Ca₃OSi (space group Imma), carbon atom occupying a silicon lattice site, site fraction 1/6
functional: r²SCAN
lattice constant a: 6.629 Å
lattice constant b: 9.362 Å
lattice constant c: 6.562 Å
change in volume per atom: -1.836 %

MgPd₂Zn (space group P4/mmm)
functional: HSEsol+SOC
density of states within about 0.4 eV of the Fermi level: 0.183 states/eV per atom

Ge₄NiPdZr₂ (space group Pm), antimony atom occupying a germanium lattice site (next to 3 Ge, 2 Ni, 2 Pd and 2 Zr), site fraction 1/16
functional: HSE
density of states within about 0.4 eV of the Fermi level: 0.305 states/eV per atom

KLiS (space group P63/mmc), Br substituting for S, 1 in 8
functional: r²SCAN
lattice constant a: 4.216 Å
lattice constant c: 9.433 Å
mean distance from the doped site to its 3 nearest neighbours: 2.685 Å
change in volume per atom: 6.470 %

BaFeP₂W (space group I4̄m2), (100) slab, d_slab = 5.8 Å
functional: vdW-DF2
density of states within about 0.2 eV of the Fermi level: 0.639 states/eV per atom
spin polarisation near the Fermi level: -10.06 %
largest spin moment on one atom: 2.204 μB

Al₂As₅Ga₄P (space group R3)
functional: HSE
volume: 22 Å³/atom

copper dioxide (CuO₂) (space group R3̄m), isolated sheet, 1-layer
functional: r2SCAN+D3(BJ)
cleavage energy: 0.6 J/m2

BaCa₃Ir (space group R3̄m), cesium atom occupying a barium lattice site, site fraction 1/7
functional: HSE
density of states within about 0.4 eV of the Fermi level: 0.606 states/eV per atom

RbCdSbCl6 (space group P312)
functional: r²SCAN
bulk modulus: 15 GPa

Co₄Sc₅Sn (space group P4/mmm)
functional: r²SCAN
remark: doubtful: it relaxed to a cell whose proportions differ from the given one's by over 8%
lowest optical phonon at the zone centre (negative if imaginary): 61.54 cm⁻¹

Co5Pt3Ni6 (space group P3m1)
functional: GGA-PBEsol
density of states within about 0.4 eV of the Fermi level: 1.238 states/eV per atom
spin polarisation near the Fermi level: -64.12 %
largest spin moment on one atom: 1.841 μB

Br₃CsPd (space group C2/m), (010) slab, d_slab = 21.4 Å
functional: r2SCAN+SOC
theoretical band gap: 1.6 eV

cadmium(II) telluride (CdTe) (space group P4₂/mnm)
functional: r²SCAN
theoretical widest gap near the Fermi level: 1.296 eV
theoretical gap between filled and empty levels: 1.296 eV
observed: CdTe (phase not stated): band gap 1.44 eV (300 K, direct; zincblende and wurtzite not distinguished)

PtSbS (space group P213)
functional: optB88-vdW
density of states within about 0.4 eV of the Fermi level: 0.423 states/eV per atom

PtRu₂Ti₃ (space group P4/mmm)
functional: PET-OMat-S (machine-learned potential)
lowest optical phonon at the zone centre (negative if imaginary): 80.22 cm⁻¹

CaRh2GaSi (space group I4mm), Sn substituting for Ga, 1 in 5
functional: r²SCAN
density of states within about 0.4 eV of the Fermi level: 0.367 states/eV per atom